{"compound": "C15 SrPt2", "method": "PBEsol", "E_form [eV atom⁻¹]": -0.83}
{"compound": "trigonal RuWC2 (ruthenium tungsten carbide)", "space_group": "No. 156", "method": "PET-MAD-S 1.6 (machine-learned potential)", "E_form [eV atom⁻¹]": 0.47}
{"compound": "tetragonal NaP (sodium phosphide)", "space_group": "No. 123", "method": "PBEsol", "E_form [eV atom⁻¹]": -0.09}
{"compound": "tetragonal Pb2NiN2 (lead nickel nitride)", "space_group": "No. 139", "method": "PBEsol", "remark": "doubtful: it includes the strain energy of another functional's geometry", "E_form [eV atom⁻¹]": 0.61}
{"compound": "tetragonal Ti4CrAs (titanium chromium arsenide)", "space_group": "No. 124", "method": "PBE", "E_form [eV atom⁻¹]": -0.26}
{"compound": "tetragonal ScTaO4 (scandium tantalum oxide)", "space_group": "No. 115", "method": "RPBE", "remark": "doubtful: it includes the strain energy of another functional's geometry", "E_form [eV atom⁻¹]": -2.82}
{"compound": "monoclinic Al6As5Sb", "space_group": "No. 8", "method": "PBEsol", "E_form [eV atom⁻¹]": -0.36}
{"compound": "hexagonal ZrCo6Ge3Si3", "space_group": "No. 187", "method": "LDA", "E_form [eV atom⁻¹]": -0.51}
{"compound": "Co3PtGeSi3", "space_group": "Pm", "method": "r2SCAN", "remark": "doubtful: it includes the strain energy of another functional's geometry", "E_form [eV atom⁻¹]": -0.42}
{"compound": "tetragonal Sn5OS4", "space_group": "No. 139", "method": "LDA", "E_form [eV atom⁻¹]": -0.51}
{"compound": "orthorhombic TaNb2N3 (tantalum niobium nitride)", "space_group": "No. 63", "system": "Cmcm order with 56% unlike pairs", "method": "LDA", "remark": "doubtful: it includes the strain energy of another functional's geometry", "E_form [eV atom⁻¹]": -1.53}
{"compound": "cubic Al3RhN (aluminum rhodium nitride)", "space_group": "No. 221", "method": "PBE", "E_form [eV atom⁻¹]": -0.48}
{"compound": "trigonal ZrWN2 (zirconium tungsten nitride)", "space_group": "No. 164", "method": "r2SCAN", "E_form [eV atom⁻¹]": -0.86}
{"compound": "HfWO5", "space_group": "Pmn21", "method": "PBE", "E_form [eV atom⁻¹]": -2.65}
{"compound": "tetragonal LiBaV2O6 (lithium barium vanadium oxide)", "space_group": "No. 123", "method": "PBE+U", "E_form [eV atom⁻¹]": -2.51}
{"compound": "YSc2InN4", "space_group": "I4/mmm", "method": "PBE", "E_form [eV atom⁻¹]": -1.23}